Simulation summary

Task: estimate the r2SCAN meta-GGA result for Al segregating to the (21-31) twin boundary of hexagonal close-packed Ru (on a Ru site at a distance of 2.2 Å from the grain boundary plane, 1 solute atom per 0.93 nm² of boundary) (remark: this method missed its lab check).
Answer: segregation energy ΔE_seg from a bulk Ru substitutional site (negative if bound) -0.45 eV